First-principles data

Crystal	Symmetry	Method	Result
LaY5In6	Immm	r²SCAN	plasma energy 3.3 eV; root mean square Fermi speed 0.50 ×10⁶ m/s; states of both spins at Fermi level 0.46 per eV per atom; electron phonon coupling lambda 0.28; transport electron phonon coupling 0.38; phonon energy below which half of the transport coupling lies 8.1 meV
beta-MoNi4	-	r²SCAN	plasma energy 3.3 eV; root mean square Fermi speed 0.20 ×10⁶ m/s; states of both spins at Fermi level 1.19 per eV per atom; electron phonon coupling lambda 0.31; transport electron phonon coupling 0.35; phonon energy below which half of the transport coupling lies 23 meV
YRh2GeSi	I4mm	r²SCAN	plasma energy (a) 3.5 eV; plasma energy (c) 5.2 eV
MgPdAgIn	F-43m	r²SCAN	plasma energy 8.2 eV; root mean square Fermi speed 1.26 ×10⁶ m/s; coupling weighted logarithmic mean phonon energy 9.9 meV; coupling weighted root mean square phonon energy 13 meV; lambda times mean square phonon energy 59 meV²; phonon energy below which half of lambda lies 9.4 meV
rammelsbergite (nickel diarsenide)	Pnnm	r²SCAN	plasma energy 4.1 eV; root mean square Fermi speed 0.50 ×10⁶ m/s; states of both spins at Fermi level 0.43 per eV per atom; electron phonon coupling lambda 0.23; transport electron phonon coupling 0.28; phonon energy below which half of the transport coupling lies 20 meV
Ca2SnGe2	P4/mbm	r²SCAN	plasma energy (a) 4.5 eV; plasma energy (c) 3.2 eV
TiNiIrZn	I-4m2	r²SCAN	plasma energy 4.6 eV; root mean square Fermi speed 0.57 ×10⁶ m/s; coupling weighted logarithmic mean phonon energy 17 meV; coupling weighted root mean square phonon energy 22 meV; lambda times mean square phonon energy 100 meV²; phonon energy below which half of lambda lies 19 meV
ScIr2In	P4/mmm	r²SCAN	plasma energy (a) 3.0 eV; plasma energy (c) 3.9 eV
SrPdZn	Pnma	r²SCAN	plasma energy (a) 3.9 eV; plasma energy (b) 4.8 eV; plasma energy (c) 4.2 eV
CaGe3	I4/mmm	r²SCAN	plasma energy (a) 5.3 eV; plasma energy (c) 3.6 eV
La3Mg3Pt2Cu	P-62m	PBEsol+SOC	plasma energy 3.1 eV; root mean square Fermi speed 0.32 ×10⁶ m/s; states of both spins at Fermi level 0.79 per eV per atom; electron phonon coupling lambda 0.48; transport electron phonon coupling 0.48; phonon energy below which half of the transport coupling lies 10 meV
TbAu2Al2	P4/nmm	r²SCAN	plasma energy 5.6 eV; root mean square Fermi speed 0.75 ×10⁶ m/s; states of both spins at Fermi level 0.41 per eV per atom; electron phonon coupling lambda 0.46; transport electron phonon coupling 0.50; phonon energy below which half of the transport coupling lies 9.3 meV